| Compound | Symmetry | Case | Method | Result |
|---|---|---|---|---|
| Gd₂SCl₄ | C2/c | - | PBEsol | calculated electronic band gap 1.80 eV |
| RhPtPd4 | C2/m | (001) surface, 12.6 Å film | PBEsol | work function Φ 5.01 eV |